Task: estimate the rev-vdW-DF2 result for an ordered monolayer of the carboxylic acid C3H6O2 (R-COOH → RCOO* + H*, R = ethyl, H* on a surface anion) on uncoated rutile-phase SnO₂(110) (surface density 3.11 molecules per nm², 2 in each cell) (remark: this kind of calculation missed its lab check; sensitive to the slab's thickness).
Answer: monolayer thickness (from the uncoated surface's top atom to the molecules', not counting H) 3.0 Å

Task: estimate the DD-PBE0 on HSE06 geometries result for the lanthanum-magnesium pair (LaHf–MgHf) in ordered Hf₀.₅Zr₀.₅O₂ (space group Pc, no. 7) (polar orthorhombic phase, Hf and Zr in alternate (001) planes, charge 0, spin 1/2, about C1 symmetry, nucleus: Zr with 7 O at 2.04 to 2.30 Å, 2.1 Å from the atom with the most spin) (remark: a lower, rearranged state exists; the isotropic part is numerically unsure by about 3 MHz; the isotropic part lacks core polarization).
Answer: isotropic ⁹¹Zr hyperfine coupling a 8.82 MHz

Task: estimate the ωB97M-V/SMD//B3LYP-D4 with no outer waters result for aqueous [Si(C9H6NO)(OH)4]⁻ (trigonal bipyramidal, singlet, ligand bound by 1 phenolic O; ligand, in any protonation state: 8-hydroxyquinolinate).
Answer: intrinsic atomic orbital charge on Si 1.86 e, intrinsic atomic orbital charge on the 8-hydroxyquinolinate ligand -0.65 e, mean intrinsic atomic orbital charge per hydroxide ligand -0.55 e and intrinsic atomic orbital charge on the most positive H 0.398 e

Q: What does rev-vdW-DF2 give for the band of the Hf-O stretch of O bonded to Hf and Si (mixed with the Si-O stretch of O bonded to Hf and Si; motion of the slab's own bonds; one mode per cell) at the reacting site after the step O-H* + HfCl4 → O-HfCl3* + HCl on Si0.5Ge0.5(100), with OH on each dimer's Si and H on its Ge, on alternate sides of the row (1.2 nm² cell) (remark: not checked against measurements; one random arrangement of the alloy; the product may have lower forms)?
A: The infrared intensity (per cell, field normal to the surface) is 0.2 km/mol.

Task: estimate the r2SCAN + Kubo-Greenwood on PBEsol geometries result for antisite disorder in Pt2Al3 (space group P-3m1) (long-range order parameter 0.00, where 1 is ordered and 0 random, atoms at rest, averaged over directions) (remark: not checked against measurements; the lattice partly rebuilt itself on relaxing; a cell changed shape, which a film might not allow; not fully relaxed).
Answer: residual resistivity 164 μΩ cm

Task: estimate the r2SCAN-D4//ωB97X-D3(BJ) result for the gas-phase ion-pair formation e⁻ + W(NtBu)2(NMe2) → W(NtBu)2⁻ + NMe2⁺ (rearranged) + e⁻ (remark: not checked against measurements).
Answer: thermochemical threshold energy at 0 K 8.60 eV

Q: What does PW6B95-D3(BJ)//ωB97X-D3(BJ) (ωB97X-V for some structures) give for the gas-phase oxidative addition Ru(cymene) + HF → RuH(cymene)F (cymene: p-cymene) (remark: the same calculation in ωB97M-V missed its lab check on activation energies)?
A: The activation enthalpy at 298 K (from separated reactants, triplet path) is 26.0 kJ/mol.

Task: estimate the r²SCAN result for F diffusion in bulk fcc Cu (remark: this method missed its lab check).
Answer: energy of the substitutional F above the most stable state of F there 0.00 eV, energy of the pair of substitutional F and a vacancy on Cu sites above the most stable state of F there 0.45 eV and energy of the interstitial F above the most stable state of F there 0.90 eV

Task: estimate the r²SCAN result for an O atom (bonded to 2 In and 1 Ga; 2.82 Å from the defect) at an O vacancy holding one H (charge +1; as H on metal; the missing O was bonded to 1 In and 2 Ga; nearest metals Ga at 1.7 Å, In at 2.0 Å, Ga at 2.6 Å, Ga at 3.3 Å and In at 3.4 Å) in In-Ga-O in the amorphous phase (In:Ga at. ratio 1:2) (remark: such values missed their lab check; a learned potential made the glass).
Answer: quadrupole coupling C_Q of ¹⁷O 5.47 MHz and field-gradient asymmetry η 0.33

Q: What does PBE0-D3(BJ)/SMD//B3LYP-D4 give for the reaction of H₃O⁺(aq) with the MoO₃ model cluster MoO₂(OH)-OMoO₂OH that hydrolyzes the Mo–O bond (2 additional explicit water molecules, 1 M etchant, hydrolysis) (remark: this method missed its lab check; includes the metal's uptake of water; the metal may hold too few waters; forms with a further bridge, which can be much lower, were left out)?
A: The Gibbs energy of the reactant complex relative to the separated reactants (25 °C) is 27.2 kJ/mol, the Gibbs energy of the transition state relative to the separated reactants (Mo-O breaks and H transfer, 25 °C) is 63.6 kJ/mol and the Gibbs energy of the product complex relative to the separated reactants (25 °C) is 50.9 kJ/mol.

Q: What does HSE06 on r2SCAN+rVV10 geometries give for MoS₂ (2H polytype, P63/mmc) containing 7.7×10²⁰ Re atoms per cm³ on 4.17% of its Mo lattice sites (bulk layered material, ordered neutral dopants, lattice constants fixed at pristine r2SCAN+rVV10 values, SOC neglected) (remark: this method missed its lab check)?
A: The optical effective mass (undoped host with as many electrons in rigid bands) is 0.658 m_e and the unscreened plasma energy (undoped host with as many electrons in rigid bands) is 1.27 eV.

Q: What does ωB97M-V/SMD//B3LYP-D4 give for B–O bond cleavage in B(OH)₂-OSi(OH)₃ (a borosilicate glass cluster model) by HF in aqueous solution (2 extra explicit H2O, [etchant] = 1 M, associative pathway) (remark: this method missed its lab check)?
A: The gas-phase electronic part of the Gibbs energy barrier at 25 °C is -43.2 kJ/mol, the continuum solvation part of the Gibbs energy barrier at 25 °C is 35.8 kJ/mol, the zero-point part of the Gibbs energy barrier at 25 °C is 8.5 kJ/mol, the thermal enthalpy part of the Gibbs energy barrier at 25 °C is -5.3 kJ/mol and the entropic (-TΔS) part of the Gibbs energy barrier at 25 °C is 61.9 kJ/mol.

Q: What does r2SCAN+rVV10 on r2SCAN geometries give for an extra Rh atom in OSG (SiCOH) with a CH3:Si ratio of 1:3 (total cell charge 0, mean over cells of the lowest-energy site) (remark: not checked against measurements; the glass is a bond-switching model)?
A: The solution energy (against bulk Rh) is 3.25 eV and the solution energy (against a free Rh atom) is -2.54 eV.

Q: What does r2SCAN ΔSCF on r2SCAN+rVV10 geometries give for a surface In atom (bonded to 3 As, and to Br of the adsorbate; 0.3 Å below the adsorbate-free surface's top heavy atom) beside reacted HBr (split into Br (on In) and H (on As)) on bare In0.5Ga0.5As(110) (coverage 0.69 per nm²) (remark: its lab check passed, but had no case like this; the alloy is an ordered stand-in; other products may be lower)?
A: The core-level In 3d5/2 binding-energy shift (relative to the substrate's own line) is -0.18 eV, the initial-state part of the In 3d5/2 shift (relative to the substrate's own line) is -0.40 eV and the final-state (screening) part of the In 3d5/2 shift (relative to the substrate's own line) is 0.22 eV.

Q: What does harmonic transition-state theory on optB88-vdW//rev-vdW-DF2 give for the decomposition of adsorbed Al(N(CH₃)₂)2F to adsorbed Al(N(CH₃)₂)2 and adsorbed F on RuAl(110) terminated by both Al and Ru (remark: the same calculation in rev-vdW-DF2 missed its lab check on barriers)?
A: The log10 of the forward rate constant in s⁻¹ (200 °C) is 1.6, the log10 of the forward rate constant in s⁻¹ (300 °C) is 3.9, the log10 of the forward rate constant in s⁻¹ (400 °C) is 5.5, the log10 of the backward rate constant in s⁻¹ (300 °C, per site at unit coverages) is 12.5 and the log10 of the reaction probability per collision from the gas (300 °C) is 0.0.

Task: estimate the optB88-vdW//rev-vdW-DF2 result for the reaction Rh(CH2CHCHCH2)(Cp)* + O* → Rh(CH2CHCHCH2)* + cyclo[CH(O)CHCHCHCH]* on Rh(211) precovered with 7.9 O per nm² (in-plane cell area 1.78 nm²) (remark: the same calculation in rev-vdW-DF2 missed its lab check on clean surfaces' barriers; the layer rearranges into a higher form than its reference, and a lower one may exist; the surface itself rearranges; only an estimate, as no saddle converged).
Answer: activation barrier from the separately adsorbed reactants 3.93 eV

Task: estimate the DLPNO-CCSD(T)/CBS//B3LYP-D4 plus ωB97M-V/SMD solvation result for Si-C bond cleavage of the SiF₃-CH₂F cluster by F⁻ in aqueous solution (pristine or plasma-exposed low-k film model) (extra explicit waters: 3, etchant: 1 M, mechanism: associative, path: alternative to the lowest found) (remark: this method missed its lab check; rough, as a constrained structure stands in for a saddle).
Answer: Gibbs energy barrier at 25 °C (largest rise from the reactants or any minimum reached first) 134.6 kJ/mol

Q: What does DD-r2SCAN give for a vacant silicon site (VSi) in zircon (ZrSiO₄) (total spin moment of 0 μB in the -2 charge state and 1 μB in the -3 charge state, with a metastable structure in the -3 charge state) (remark: one charge is never the lowest (negative U))?
A: The transition level above valence band (-2/-3) is 6.39 eV and the transition level below conduction band (-2/-3) is 1.29 eV.

Task: estimate the rev-vdW-DF2 result for the band of the Si-O stretch of O bonded to Hf and Si (mixed with the bend of OH bonded to Hf and Si; one mode per cell) at the reacting site after the step O-HfCl2(OH)* + H2O → O-HfCl(OH)2* + HCl (earlier: HfCl4 binds at O-H and loses Cl as HCl, then H2O replaces the grafted group's Cl with OH, releasing HCl) on Q³ α-cristobalite SiO₂(101) surface (4.9 SiOH nm⁻²) (in-plane cell area of 1.6 nm²) (remark: not checked against measurements; the product may have lower forms).
Answer: infrared intensity (per cell, field normal to the surface) 92 km/mol

Task: estimate the result of a mean-field microkinetic model on optB88-vdW//rev-vdW-DF2 (worse than guessing on published processes) for the AB-type thermal ALD process for Ir on Ir(100) (A = [Ir(cod)(EtCp)], B = O₂) (doses: 10 Pa for 2 s then 100 Pa for 10 s, with 5 s purges, cod: 1,5-cyclooctadiene) (remark: this model missed its lab check; the model has no sink for the precursor's carbon, so any that stays limits growth; no growth of Ir, with solid IrO2 favoured; that may be false, as this functional puts deposition too far uphill; not yet steady).
Answer: net Ir growth per cycle (100 °C) 0.050 atoms/nm²

Task: estimate the optB88-vdW//rev-vdW-DF2 result for CH₂N* → CH₂* + N* on Co/Si-terminated CoSi₂(110) (remark: not checked against measurements).
Answer: reaction energy (each species adsorbed separately) -0.28 eV

Task: estimate the r2SCAN+rVV10//rev-vdW-DF2 result for adsorbed AlClF on Al-terminated NiAl(100) (remark: the same calculation in rev-vdW-DF2 missed its lab check).
Answer: formation energy (against Al(s), HCl(g), HF(g) and H2(g)) -4.20 eV

Q: What does PBEsol give for Re migration along the hcp Ru (10-11)[1-210] symmetric tilt GB (remark: the same calculation in r2SCAN missed its lab check)?
A: The segregation energy from its most stable site in bulk Ru (negative if bound) is -0.09 eV.

Q: What does r2SCAN ΔSCF on r2SCAN+rVV10 geometries give for a surface In atom (bonded to 5 O, and to Cl of the adsorbate; 1.3 Å below the adsorbate-free surface's top heavy atom) beside intact adsorbed MoO2Cl2 on uncovered (111) face of In₂O₃ in its bixbyite form (surface coverage 0.56 nm⁻²) (remark: its lab check passed, but had no case like this; at best metastable, as a reacted form is lower)?
A: The core-level In 3d5/2 binding-energy shift (relative to the substrate's own line) is 0.53 eV, the initial-state part of the In 3d5/2 shift (relative to the substrate's own line) is 0.50 eV and the final-state (screening) part of the In 3d5/2 shift (relative to the substrate's own line) is 0.03 eV.